With DFT-PBE, we obtain for SnTiSr2O6 in P4/m ((110) in-plane biaxial strain of -1.5%) a directionally averaged hole effective mass (harmonic mean) of 1.134 m_e, an E(ε) − E(0) of 6.463 meV per atom and a half-trace of the in-plane stress tensor (compression negative) of -5.195 GPa.
With DFT-r2SCAN, we obtain for AlCrCdO4 in Imma a largest on-site spin moment of 2.930 μB.